Simulation summary

compound & space group & system & functional & remark & result & experiment \\
\hline
zinc-blende BeS & F-43m & - & r2SCAN+D3(BJ) & - & volume 14.3 Å³/atom & - \\
HfTiCu & P4/mmm & - & PET-OMat-S (machine-learned potential) & - & volume 17.1 Å³/atom & - \\
GaAl3Sb3As & Pmm2 & - & r2SCAN+D4 & doubtful & mean electron effective mass 0.17 m_e & - \\
LiZn2GaS4 & I-42m & - & r2SCAN & - & mean electron effective mass 0.25 m_e & - \\
CaLuS2 & P4/mmm & on the lattice of CaLaS2 & LDA & - & density of states within about 0.2 eV of the Fermi level 0.321 states/eV per atom; mean Fermi velocity 7.221 10⁵ m/s & - \\
Sr4SnP & P4/mmm & - & HSE06 & - & calculated band gap 0.00 eV & - \\
Na4H2O2BrCl & Pm & - & SevenNet-l3i5 (machine-learned potential) & - & volume 16.9 Å³/atom & - \\
NiSi2 & Fm-3m & -1% biaxial strain in the (001) plane & PBEsol & - & lowest optical phonon at the zone centre (negative if imaginary) 312.9 cm⁻¹; resistivity from phonons at 300 K (in the basal plane) 11.12 μΩ cm; resistivity from phonons at 300 K (along c) 10.39 μΩ cm; electron-phonon coupling constant λ 0.266; electrons' mean free path at 300 K 13.67 nm & unstrained NiSi2 (Fm-3m): resistivity 50 μΩ cm, resistivity 50 μΩ cm (approximate value, silicide formed at 750 C) \\